Calculated properties

We ran r2SCAN meta-GGA on AgAu3Ga2 (C2/c) and found that its average net Bader charge per Ag atom is 0.17 e, its average net Bader charge per Au atom is -0.50 e and its average net Bader charge per Ga atom is 0.66 e. When TlSr2FeO5 (Cmc21) is calculated with r2SCAN+U shifted to the HSE06 gap, the calculated optical absorption onset relative to Eg is 0.26 eV, the threshold energy for direct absorption of 10 per micrometer is 3.71 eV, the 589 nm absorption coefficient due to k-conserving transitions is 0.00 per μm and the ideal solar cell efficiency for a 0.5 μm thick absorber with direct absorption only is 5.1 %. We ran r2SCAN+U+rVV10 on Rb3VBr6 (P21/c) and found that its electron DOS effective mass is 9.3 mₑ, its effective conduction band density of states (300 K) is 7.1e+20 per cm³, its energy of the next same-spin conduction band above the lowest conduction band is 0.00 eV, its E_CBM(opposite spin) − E_CBM is 1.23 eV, its mh* is 12 mₑ and its hole DOS effective mass is 8.2 mₑ. When Y6PSe3S2 (C2/m) is calculated with r2SCAN meta-GGA, the reflectivity at 450 nm is 11 %, the reflectivity at 550 nm is 46 %, the reflectivity at 633 nm is 66 % and the reflectivity at 650 nm is 68 %.